- Ta (Im-3m, #229), random substitution of tantalum by titanium, c = 6.0/100 per lattice site: PBEsol density of states at the Fermi level 1.3 states/(eV atom)
- Mo (Im-3m, #229), random substitution of molybdenum by titanium, c = 25.0/100 per lattice site: PBEsol density of states at the Fermi level 0.74 states/(eV atom)
- Ru2Al3 (I4/mmm), free-standing 1.86 nm thick (101) film, 31 atomic layers, both faces Al-terminated and cut 0.58 Å above the next Al layer: PBEsol on rescaled r2SCAN geometries density of states at the Fermi level 0.377 states/(eV atom)
- PdSi (Pnma, #62), unsupported Ø 0.86 nm nanowire with [001] axial orientation, made, Pd12Si12 per period, 24 atoms in total: r2SCAN (remark: partly reconstructed from the ideal cut) density of states at the Fermi level 0.299 states/(eV atom)
- Al3Hf (I4/mmm, #139), unsupported Ø 0.81 nm nanowire with [100] axial orientation, made, D0_22, 12-atom repeat unit (Al9Hf3): PBEsol on rescaled r2SCAN geometries (remark: functionals differ widely on its moments) density of states at the Fermi level 0.696 states/(eV atom)
- Re (P63/mmc), free-standing 2.9 nm thick (0001) film, 13 atomic layers: PBEsol on rescaled r2SCAN geometries (remark: a lower magnetic state may have been missed) density of states at the Fermi level 0.748 states/(eV atom)
- AlRu (Pm-3m, #221), unsupported Ø 1.83 nm nanowire with [110] axial orientation, made, Al42Ru42 per period, 84 atoms in total: PBEsol on rescaled r2SCAN geometries (remark: functionals differ widely on its moments) density of states at the Fermi level 0.916 states/(eV atom)
- amorphous Ti36Si54O10, melt-quenched: r2SCAN on PBEsol geometries (remark: not fully relaxed; a learned potential made the glass) density of states at the Fermi level 0.47 states/(eV atom)
- AlY (Cmcm, #63), random substitution of yttrium by aluminum, c = 6.2/100 per lattice site, or 12% relative to Y sites only: PBEsol (remark: even the perfect host changes shape in PBEsol, so it may not keep this structure; the lattice partly rebuilt itself on relaxing; a cell changed shape, which a film might not allow) density of states at the Fermi level 0.86 states/(eV atom)
- RhSi (Pnma, #62), unsupported Ø 0.61 nm nanowire with [100] axial orientation, made, Rh6Si6 per period, 12 atoms in total: PBEsol on rescaled r2SCAN geometries (remark: functionals differ widely on its moments) density of states at the Fermi level 0.899 states/(eV atom)
- a-Ru48Al12N40, quenched from the melt: LDA on PBEsol geometries (remark: some light atoms bonded to each other; not fully relaxed; a learned potential made the glass) density of states at the Fermi level 0.59 states/(eV atom)
- CW (P-6m2, #187), free-standing (0001) slab, 0.71 nm thick,, 5 atomic layers thick, W-terminated top and bottom, top side covered with 6.8 ordered O adatoms per nm²: PBEsol on rescaled r2SCAN geometries density of states at the Fermi level (per atom of the conductor) 0.296 states/(eV atom)
- Si2W (I4/mmm, #139), free-standing (110) slab, 1.14 nm thick,, 5 atomic planes, ordered array of 5.6 H adatoms per nm² on the upper surface: r2SCAN density of states at the Fermi level (per atom of the conductor) 0.338 states/(eV atom)
- Si2Ti (Cmcm, #63), unsupported Ø 1.23 nm nanowire with [001] axial orientation, made, Ti10Si20 per period, 30 atoms in total: PBEsol on rescaled r2SCAN geometries density of states at the Fermi level 0.508 states/(eV atom)
- NiAl (Pm-3m), randomly placed Ru atoms on Ni sites, 2.8 per 100 lattice sites, or 6% of the Ni sites: PBEsol density of states at the Fermi level 0.43 states/(eV atom)
- HfN (Fm-3m, #225), random substitution of hafnium by copper, c = 12.0/100 per lattice site, or 24% relative to Hf sites only: PBEsol (remark: the lattice partly rebuilt itself on relaxing; not fully relaxed) density of states at the Fermi level 0.15 states/(eV atom)
- a-Ta48C12N40, quenched from the melt: r2SCAN on PBEsol geometries (remark: some light atoms bonded to each other; a learned potential made the glass) density of states at the Fermi level 0.29 states/(eV atom)
- a-Ru36Ta24C40, quenched from the melt: r2SCAN on PBEsol geometries (remark: some light atoms bonded to each other; a learned potential made the glass) density of states at the Fermi level 0.44 states/(eV atom)
- Si2Ta (P6222, #180), free-standing (0001) slab, 2.4 nm thick,, number of atomic layers N = 11: PBEsol + non-self-consistent spin-orbit coupling on rescaled r2SCAN geometries density of states at the Fermi level 0.532 states/(eV atom)
- NiSi (Pnma, #62), random substitution of silicon by antimony, c = 3.1/100 per lattice site, or 6% relative to Si sites only: LDA on PBEsol geometries density of states at the Fermi level 0.29 states/(eV atom)
- Al3Sc (Pm-3m, #221), random substitution of aluminum by rhodium, c = 12.0/100 per lattice site, or 16% relative to Al sites only: LDA on PBEsol geometries density of states at the Fermi level 0.46 states/(eV atom)
- a-Ru72W18C10, quenched from the melt: r2SCAN on PBEsol geometries (remark: one sample is partly crystalline; a learned potential made the glass) density of states at the Fermi level 0.80 states/(eV atom)
- a-Ru36W54N10, quenched from the melt: r2SCAN on PBEsol geometries (remark: a learned potential made the glass) density of states at the Fermi level 0.68 states/(eV atom)
- Cu2Al3 (P-3m1), free-standing 0.74 nm diameter [2-1-10] nanowire, 12 atoms per repeat, as Al7Cu5: RPBE on rescaled r2SCAN geometries (remark: partly reconstructed from the ideal cut) density of states at the Fermi level 0.331 states/(eV atom)